Simulation summary

uncovered (111) face of iridium, surface Ir atom (bonded to H and 9 Ir; level with the adsorbate-free surface's top heavy atom; one of 3 alike) beside reacted SiH2(NMe2)2 (split into C4H12N2Si (on Ir) and 2 × H (on Ir)), at a coverage of 0.98/nm² | r2SCAN ΔSCF on r2SCAN+rVV10 geometries (remark: its lab check passed, but had no case like this; other products may be lower) | Ir 4f7/2 BE (vs. EF, one-point calibration to experiment): 60.36 eV | ΔEB(Ir 4f7/2) relative to the substrate line: -0.45 eV | initial-state component of the Ir 4f7/2 binding energy shift with respect to the substrate line: -0.47 eV | Ir 4f7/2 final-state shift vs. the substrate line: 0.02 eV